{"compound": "gaseous SiF3I⁺", "system": "doublet, cation of: trifluoroiodosilane", "method": "ωB97X-D3(BJ)", "zero-point energy [eV]": 0.279, "ω_min (harmonic) [1/cm]": 86, "highest harmonic frequency [1/cm]": 1096}
{"compound": "the gas-phase dissociation WF2(OH) → WF2 + OH", "method": "B2GP-PLYP-D3(BJ)//ωB97X-D3(BJ)", "remark": "not checked against measurements; a ground state's spin is unsure", "BDE(0 K) [eV]": 4.32}
{"compound": "Al (aluminium)", "space_group": "Fm-3m, #225", "system": "[010]-oriented step edge on the (100) face, unreconstructed, monatomic height", "method": "RPBE on rescaled PBEsol geometries", "remark": "not checked against measurements; not converged with the slab's thickness or the k-mesh; not resolved from the numerical error", "inverse-square step repulsion constant A (A/w² contribution to the step energy per length at separation w) [meV Å]": -127}
{"compound": "Br_P in free-standing monolayer phosphorene", "method": "dielectric-dependent range-separated hybrid r2SCAN", "remark": "such values missed their lab check", "trap level E_t − E_v (0/−) [eV]": 1.87, "trap depth E_c − E_t (0/−) [eV]": 0.28, "position of the 0/-1 defect transition level relative to E_vac [eV]": -3.89}
{"compound": "Al3Ni", "space_group": "Pnma, #62", "system": "anti-site disordering, long-range order parameter S = 0.00, with 1 fully ordered and 0 fully disordered", "method": "r2SCAN on PBEsol geometries", "remark": "the lattice partly rebuilt itself on relaxing; a cell changed shape, which a film might not allow", "estimated relative weight of Al states in the Fermi-level PDOS [%]": 34, "estimated relative weight of Ni states in the Fermi-level PDOS [%]": 66}
{"compound": "gas-phase reaction GeCl3(OiPr) → GeCl3(OH) + propene", "method": "CCSD(T)//PBE0-D3(BJ)", "remark": "not checked against measurements", "single-step enthalpy barrier at 298 K [kJ/mol]": 231.1}
{"compound": "In-for-Sn substitution in a freestanding 1T-phase SnSe2 monolayer", "method": "r2SCAN+rVV10", "remark": "one charge is never the lowest in HSE06 (negative U); such values missed their lab check", "trap level E_t − E_v (+/0) [eV]": 0.17, "trap depth E_c − E_t (+/0) [eV]": 0.94, "position of the +1/0 defect transition level relative to E_vac [eV]": -6.17, "trap level E_t − E_v (0/−) [eV]": 0.41, "trap depth E_c − E_t (0/−) [eV]": 0.69, "position of the 0/-1 defect transition level relative to E_vac [eV]": -5.92}
{"compound": "one H2 molecule on free-standing monolayer 1H-MoS2 with one S vacancy in the upper face", "method": "rev-vdW-DF2 on r2SCAN+rVV10 geometries", "remark": "r2SCAN+rVV10 missed its lab check on the few such cases measured; one such state, which may not be the lowest", "energy relative to the free gas (dissociated and chemisorbed) [eV]": -0.216}
{"compound": "diamond cubic Si", "space_group": "Fd-3m", "system": "Au on Si's site next to interstitial H, charge -2, C3v symmetry, local vibrational mode: the only one, mainly a stretch of Au-H", "method": "r²SCAN", "change in harmonic wavenumber upon deuteration at the defect's H site [1/cm]": -564.6, "ratio of harmonic wavenumbers before and after replacing the H atom in the defect with deuterium": 1.411}
{"compound": "MgZn2-type ScRe2", "system": "r²SCAN geometry", "method": "LAK", "⟨v_F⟩ [×10⁵ m/s]": 4.89}
{"compound": "clean (100) surface of TiN", "system": "reaction MoF6 → MoF5* + F* at a full inhibitor layer of aniline (bound by aniline → C6H6N* + ½ H2; 4.5 per nm²), less one molecule per cell,, 10 Pa gas pressure, 1.78 nm² cell", "method": "transition-state theory on rev-vdW-DF2//r2SCAN+rVV10", "remark": "not checked against measurements; from a constrained structure, not a true saddle; the adsorbed precursor is ionized, so this holds only at about one per cell; the rate leaves out the wait in a deeper state, so may be far too fast; the top may be a constrained point on the way into the layer; with estimated vibrations", "Arrhenius E_a of the reaction from the adsorbed state at 400 °C [eV]": 0.12, "log10 of the forward rate constant from the adsorbed state (s⁻¹) at 400 °C": 11.3}
{"compound": "TaIrSi", "space_group": "Pnma, #62", "system": "r2SCAN-relaxed structure, b < a < c", "method": "r2SCAN + spin-orbit coupling + Boltzmann transport with a constant mean free path", "remark": "the same calculation in r2SCAN missed its lab check; a component's sign depends on the scattering that is assumed", "ordinary R_H at 295 K (H ∥ a, low-field limit, negative if electron-like) [×10⁻¹⁰ m³/C]": 3.06, "weak-field ordinary Hall coefficient at 295 K with the magnetic field along the b axis [×10⁻¹⁰ m³/C]": 3.82, "initial slope dρ_H/dB of the ordinary Hall resistivity at 295 K for B ∥ c (negative if electron-like) [×10⁻¹⁰ m³/C]": -19.8, "directional mean of the ordinary Hall coefficient for ω_cτ ≪ 1 at 295 K (R_H < 0 for electrons) [×10⁻¹⁰ m³/C]": -4.30}
{"compound": "reaction Rh(C2H4)2Cp(g) + 5/4 chd(g) → Rh(s) + 25/12 C6H6(g) + 2 C2H4(g) + 5/4 H2(g)", "system": "chd: 1,3-cyclohexadiene", "method": "rev-vdW-DF2", "remark": "this method missed its lab check, putting depositions too far uphill", "electronic contribution to the reaction energy [eV]": -0.62, "ΔG_rxn (200 °C, each gas at 1 bar) [eV]": -2.91, "ΔG_rxn (300 °C, each gas at 1 bar) [eV]": -3.32, "ΔG_rxn (400 °C, each gas at 1 bar) [eV]": -3.72}
{"compound": "bare TiN(100) vs. a-Al2O3, σ(OH) = 7.2 nm⁻²", "system": "initial uptake of bis(ethylbenzene)molybdenum after the inhibitor 3-hexyne (100 Pa; a layer with a one-molecule gap in each cell wherever it stays), precursor supplied at 10 Pa", "method": "transition-state theory on rev-vdW-DF2//r2SCAN+rVV10 (no better than guessing on published processes)", "remark": "this method missed its lab check on sticking probabilities; first steps on ideal surfaces, not a film's selectivity; one patch of a glass that a learned potential made; the limits are for a further step that takes 1 s or no time; the slab has a lower form; this approach missed its lab check on selectivity; uptake on Al2O3 may be too low; uptake on TiN(100) is rough", "lower bound on log₁₀(r_TiN(100)/r_Al2O3) at 250 °C": 3.9, "lower bound on log₁₀(r_TiN(100)/r_Al2O3) at 350 °C": -0.5, "upper-bound log10 uptake-rate ratio TiN(100)/Al2O3 at 250 °C": 7.3, "upper-bound log10 uptake-rate ratio TiN(100)/Al2O3 at 350 °C": 4.5}
{"compound": "KCu4Se3", "space_group": "P4/mmm", "lab value": "a = 4.019, c = 9.72 Å", "method": "r²SCAN", "a [Å]": 3.970, "lattice constant c [Å]": 9.850}
{"compound": "amorphous SiO2 bearing 4.1 OH groups per square nanometer", "system": "C atom (in a molecule with no bond to the surface; bonded to 3 F and C) of intact adsorbed CF3COOH, coverage 0.69 × 10¹⁴ cm⁻²", "method": "r2SCAN ΔSCF on r2SCAN+rVV10 geometries", "remark": "not checked against measurements; one small patch, and a learned potential made the glass; the surface is metastable, as it has a lower form", "C 1s binding energy shift relative to C bonded to 3 F and C in gas-phase CF3COOH [eV]": -0.87, "initial-state contribution to the C 1s core-level shift relative to C bonded to 3 F and C in gas-phase CF3COOH [eV]": -0.01, "C 1s final-state shift vs. C with 3 F and one C as nearest neighbors in CF3COOH vapor [eV]": -0.86}